First-principles data

According to r2SCAN, Fe in an interstitial position (Feᵢ) in G-lanthanum disilicate has a Fe–host binding energy for a single guest atom of -4.23 eV, a relaxation volume of one Fe interstitial of 6.3 Å3 and a Δμ_tot of the cell upon incorporation of a single Fe atom of 2 Bohr magnetons.